Computed values

1. H-loss channel forming GeHI⁻ in DEA to gaseous GeH2I: B2GP-PLYP-D3(BJ)//ωB97X-D3(BJ) (remark: not checked against measurements) thermochemical threshold energy at 0 K 0.40 eV
2. electron-induced heterolytic cleavage InCl2Br → InCl2⁺ + Br⁻ in the gas phase: ωB97M-V//ωB97X-D3(BJ) (remark: not checked against measurements) thermochemical threshold energy at 0 K 7.99 eV
3. EI fragmentation GaCl2(PH3) + e⁻ → [PH3]⁺ + GaCl2 + 2e⁻ (gas phase): PBE0-D3(BJ)//ωB97X-D3(BJ) (remark: not checked against measurements) thermochemical threshold energy at 0 K 10.23 eV
4. Cl-atom loss on electron ionization of gaseous ReOCl3 (products: ReOCl2⁺ + Cl + 2 e⁻): r2SCAN-D4//ωB97X-D3(BJ) (remark: not checked against measurements; a ground state's spin is unsure) thermochemical threshold energy at 0 K 12.17 eV
5. dissociative electron ionisation of an isolated InCl2(OH) molecule giving neutral InCl(OH), Cl⁺ and 2 outgoing electrons: B2GP-PLYP-D3(BJ)//ωB97X-D3(BJ) (remark: not checked against measurements) thermochemical threshold energy at 0 K 16.53 eV
6. gas-phase dissociative ionization e⁻ + NbEtCl4 → NbEtCl3 + Cl⁺ + 2 e⁻: B2GP-PLYP-D3(BJ)//ωB97X-D3(BJ) (remark: not checked against measurements) thermochemical threshold energy at 0 K 16.18 eV
7. gas-phase dissociative ionization e⁻ + CuCl(PMe3) → CuCl + PMe3⁺ + 2 e⁻: B2GP-PLYP-D3(BJ)//ωB97X-D3(BJ) (remark: not checked against measurements) thermochemical threshold energy at 0 K 10.13 eV
8. dissociation of an isolated C5F10O molecule into CF3C(O)C(CF3)2 and F⁻ upon capture of a free electron, parent molecule: perfluoro(3-methyl-2-butanone): B2GP-PLYP-D3(BJ)//ωB97X-D3(BJ) (remark: not checked against measurements) thermochemical threshold energy at 0 K 1.03 eV
9. EI fragmentation CoCl2(OH) + e⁻ → [OH]⁺ + CoCl2 + 2e⁻ (gas phase): B2GP-PLYP-D3(BJ)//ωB97X-D3(BJ) (remark: not checked against measurements) thermochemical threshold energy at 0 K 14.68 eV
10. gas-phase dissociative ionization e⁻ + HfCl4(NHMe2) → HfCl3(NHMe2)⁺ + Cl + 2 e⁻: B2GP-PLYP-D3(BJ)//ωB97X-D3(BJ) (remark: not checked against measurements) thermochemical threshold energy at 0 K 10.66 eV
11. gas-phase dissociative ionization e⁻ + Ir(MeCp)(C2H4)2 → Ir(MeCp)(C2H4) + C2H4⁺ + 2 e⁻: ωB97M-V//ωB97X-D3(BJ) (remark: not checked against measurements) thermochemical threshold energy at 0 K 12.30 eV
12. gas-phase ion-pair formation e⁻ + Pd(acac) → Pd⁺ + acac⁻ + e⁻, acac: acetylacetonato: ωB97M-V//ωB97X-D3(BJ) (remark: not checked against measurements) thermochemical threshold energy at 0 K 7.96 eV
13. gas-phase dissociative ionization e⁻ + BF3(NHMe2) → BF2(NHMe2)⁺ + F + 2 e⁻: r2SCAN-D4//ωB97X-D3(BJ) (remark: not checked against measurements) thermochemical threshold energy at 0 K 12.29 eV
14. electron-impact ion-pair formation from gas-phase Sc(SiH3)Cl2 giving rearranged Sc(SiH3)Cl⁺ and Cl⁻: ωB97M-V//ωB97X-D3(BJ) (remark: not checked against measurements) thermochemical threshold energy at 0 K 8.21 eV
15. gas-phase dissociative ionization e⁻ + MgH(NHMe) → MgH⁺ + NHMe + 2 e⁻: ωB97M-V//ωB97X-D3(BJ) (remark: not checked against measurements) thermochemical threshold energy at 0 K 10.10 eV
16. electron-induced heterolytic cleavage NbFCl2 → NbFCl⁺ + Cl⁻ in the gas phase: CCSD(T)//ωB97X-D3(BJ) (remark: not checked against measurements) thermochemical threshold energy at 0 K 9.01 eV